{"formula": "orthorhombic AGS (110) surface", "case": "outermost layer AgS, subsurface Ag, from the bulk band edges", "xc": "HSE06", "electron affinity [eV]": 4.54}